First-principles data

Bi2LaO7Ta (space group Imma) by r²SCAN -> formation energy -2.42 eV per atom
RbB5C (space group P4mm) by r²SCAN -> formation energy -0.11 eV per atom
CuH2K (space group I4/mcm) by r²SCAN+rVV10 -> formation energy -0.06 eV per atom
HN4Ti5 (space group I4/m) by PBEsol -> formation energy -1.70 eV per atom
S3O8 (space group P1) by r²SCAN -> formation energy -1.06 eV per atom
FeNiP4 (space group P21/c), NSP calculation by r²SCAN+rVV10 -> formation energy -0.41 eV per atom
HgNa2Sb2Sr (space group P21/m) by r²SCAN+rVV10 -> formation energy -0.70 eV per atom
GaS3Tl (space group Cmc21) by r²SCAN+rVV10 -> formation energy -0.47 eV per atom
ordered Hf0.5Zr0.5OSe (space group R3) by r²SCAN -> formation energy -2.62 eV per atom
Nb6MoPd (space group R-3m) by r²SCAN+rVV10 -> formation energy -0.07 eV per atom
Li2Th(CN2)3 (space group P63/mcm) by r²SCAN -> formation energy -0.73 eV per atom
Lu4Os (space group I4/mmm) by PBEsol -> formation energy -0.10 eV per atom
Ba2F2Se3Si (space group Pnma) by r²SCAN -> formation energy -2.45 eV per atom
Na4Te20Tl15 (space group I4) by r²SCAN -> formation energy -0.35 eV per atom
Rb2TlPo6 (space group Immm) by r²SCAN+rVV10 -> formation energy -0.43 eV per atom
KO8P2Sb (space group R-3) by r²SCAN+rVV10 -> formation energy -2.22 eV per atom
InO6RhSr3 (space group R-3c) by r²SCAN+rVV10 -> formation energy -2.44 eV per atom
CsScO2 (space group R3m) by r²SCAN -> formation energy -2.77 eV per atom
Ba2Pd (space group R-3m) by r²SCAN+rVV10 -> formation energy -0.42 eV per atom
CdInTe5Tl2 (space group Imm2) by r²SCAN+rVV10 -> formation energy -0.33 eV per atom
Ca2CdPt2 (space group Immm) by r²SCAN+rVV10 -> formation energy -0.86 eV per atom
RaTeI (space group P4bm) by r²SCAN -> formation energy -1.71 eV per atom
Ag3Cl6Y (space group R-3) by r²SCAN -> formation energy -1.43 eV per atom
MgNiO2 (space group Fd-3m) by r²SCAN+U -> formation energy -2.14 eV per atom
ScSn2 (space group I41/amd) by r²SCAN -> formation energy -0.47 eV per atom
AsFr2I6Na (space group Fm-3m) by r²SCAN+rVV10 -> formation energy -1.07 eV per atom
CuNSeTh (space group P4/nmm) by r²SCAN -> formation energy -1.45 eV per atom
HgSiTe4Zn (space group I-4) by r²SCAN+rVV10 -> formation energy -0.22 eV per atom
BaMg3Rh2 (space group P4/nmm) by r²SCAN -> formation energy -0.32 eV per atom
monoclinic As2Te3 by r²SCAN -> formation energy 0.00 eV per atom [lab value: formation enthalpy = -37.656 kJ/mol (298.15 K)]
F2Mg (space group I4/m) by r²SCAN+rVV10 -> formation energy -3.79 eV per atom [lab value: F2Mg (P42/mnm): formation enthalpy = -1123.4 kJ/mol, or -3.8811 eV/atom (298 K)]
RbS2Sc (space group R-3m) by r²SCAN -> formation energy -1.99 eV per atom